Computed values

Crystal, Symmetry, System, Method, Remark, Result
polar orthorhombic (Pca21) Hf0.5Zr0.5O2 with Ba on 3.12% of the cation sites and compensating vacancies on 1.56% of the O sites, -, "(001) film at -1% biaxial strain, one quasi-random Zr16Hf15BaO63 cell", HSE06 on r2SCAN+rVV10 geometries, not checked against measurements, calculated energy gap (counting any defect levels) 5.5 eV
"strained Si0.5Ge0.5(001)-(2×1):H, lattice-matched in plane to Si (−2.0%), with the reaction site excluded from the H coverage", -, "reaction SiH2Cl2(g) → SiH2Cl* + Cl* (dissociative adsorption; SiH2Cl goes to the Ge atom and Cl to the Si atom) at the two atoms of one dimer (bare Si and bare Ge), surface cell area 2.36 nm²", transition-state theory on HSE06-D3(BJ)//r2SCAN+rVV10 with a ωB97M-V cluster correction, r2SCAN+rVV10 missed its lab check on barriers; a barrierless path may exist; one random arrangement of the alloy, log10 of the reaction rate per free site in s⁻¹ from the gas at 1 Torr and 400 °C 2.5; log10 of the reaction rate per free site in s⁻¹ from the gas at 1 Torr and 600 °C 2.3; log10 of the reaction rate per free site in s⁻¹ from the gas at 1 Torr and 800 °C 2.1; log10 of the reaction rate per free site in s⁻¹ from the gas at 1 Torr and 1000 °C 2.1; log10(k/s⁻¹) from the adsorbed state at 400 °C 9.7; log10(k/s⁻¹) from the adsorbed state at 600 °C 10.2
Pt2ScSi, "Cmcm, #63", "r²SCAN geometry, a < c < b setting", DFT (PBEsol), -, "ballistic-limit conductance per cross-sectional area, current crossing the (001) plane 0.267 ×10¹⁵ S/m²; ballistic-limit conductance per cross-sectional area, current crossing the (100) plane 0.468 ×10¹⁵ S/m²; ballistic-limit conductance per cross-sectional area, current crossing the (010) plane 0.238 ×10¹⁵ S/m²; ballistic-limit conductance per cross-sectional area, current crossing the (110) plane 0.457 ×10¹⁵ S/m²; ballistic-limit conductance per cross-sectional area, current crossing the (101) plane 0.422 ×10¹⁵ S/m²; ballistic-limit conductance per cross-sectional area, current crossing the (011) plane 0.271 ×10¹⁵ S/m²"
regular silicon-silicon bond near the interface of SiO2 on Si0.75Ge0.25(001) biaxially strained to match silicon, -, "1.6 Å into the Si0.75Ge0.25 from interface 1, total charge 0, reaction: Si-Si + H2 → Si-H + H-Si", r2SCAN+rVV10 + transition-state theory with a kT/h prefactor, one path at one site in one model; the reactants have a lower arrangement; not checked against measurements, "decadic logarithm of the forward rate constant in 1/s, corrected for zero-point energy, at 125 °C -5.6; decadic logarithm of the forward rate constant in 1/s, corrected for zero-point energy, at 400 °C 2.2"
amorphous In-Ga-Zn oxide (In:Ga:Zn = 1:1:2), -, "O atom (bonded to 1 In, 1 Ga and 2 Zn at 1.91 to 2.36 Å), defect-free, quenched sample 3", r2SCAN with semicore states, "such values missed their lab check; a learned potential made the glass; the sign means little, as η is near 1", ¹⁷O C_Q 3.43 MHz
gas-phase reaction ScCp2(NMe2) → ScCp2 + NMe2, -, -, PBE0-D3(BJ), -, d(Sc-N) to the leaving ligand in the reactant 2.038 angstrom; overall Wiberg-Mayer bond order between the leaving ligand and the rest of the complex 0.89; relaxed bond force constant k_relaxed for the bond that dissociates 220 N/m; total Bader charge of the departing ligand in the reactant complex -0.63 e; unrelaxed electronic dissociation energy 345 kJ mol⁻¹
second transition state in the aqueous cleavage of the B-O bond of B(OH)2-OSi(OH)3 (a cluster model of borosilicate glass) by OH⁻ with N(CH3)4⁺, -, "3 further explicit waters, etchant at 1 mol/L, its parts already together, associative path; at this point: B-O breaks", B3LYP-D4/C-PCM, -, interatomic distance r(B-O) for the bond to the departing group 2.090 angstrom; magnitude of the imaginary wavenumber 210 1/cm
interstitial H near the interface of Hf0.5Zr0.5O2/SiO2 on Si(001), -, "4.8 Å into the amorphous Hf0.5Zr0.5O2 from interface 2, the first interface of SiO2 with Hf0.5Zr0.5O2, bonded to 1 O at charge +1, bonded to 1 Hf + 2 Zr at charge -1", HSE06 hybrid DFT, "one site in one model; the H stays a proton, with its electrons on the stack's own atoms", "total spin magnetization in charge state 0 1 Bohr magnetons; length of the shortest bond formed by the H atom, with O, charge state 0 0.982 angstrom; IAO charge on the hydrogen atom (q = 0) 0.38 e; Hirshfeld spin moment of the Zr atom carrying the most spin, charge state 0 0.53 Bohr magnetons"